First-principles data

Formula  Space group  Case  Functional  Result
CsRbSn₂  No. 15  -  r2SCAN  D_calc 4.04 g/cm3; E_compound − E_competing phases 9 meV per atom; cohesive energy (E_coh) 2.37 eV/atom
Cu₃PS₄ (copper thiophosphate)  No. 31  -  r2SCAN+rVV10  D_calc 4.29 g/cm3; cohesive energy (E_coh) 3.91 eV/atom
TlPd₃Se₅  No. 157  -  r2SCAN  volume 22 A^3/atom
P₂S₈  No. 15  -  r2SCAN+D4  net magnetization 0.0 μ_B/atom
KSmTe₂  No. 227  treated as non-magnetic  PBE  volume 37 A^3/atom
Cs₂S (cesium sulfide)  No. 225  -  PBE  net magnetization 0.0 μ_B/atom
MgVSiO₄  No. 74  -  r2SCAN+U  calculated direct band gap 3.19 eV
KBaCo2O4  I-4  -  r2SCAN+U  volume 15 A^3/atom
delafossite YCuO2  R-3m  -  r2SCAN  D_calc 5.00 g/cm3; E_compound − E_competing phases 19 meV per atom; cohesive energy (E_coh) 6.02 eV/atom
CsTiI₃  No. 194  -  r2SCAN+rVV10  D_calc 4.80 g/cm3; E_compound − E_competing phases -38 meV per atom; cohesive energy (E_coh) 3.32 eV/atom
BaAuGa  P213  -  HSE06  calculated electronic band gap 0.0 eV
CeThO₄  No. 129  -  r2SCAN, under hydrostatic pressure  B (hydrostatic compression) 194 GPa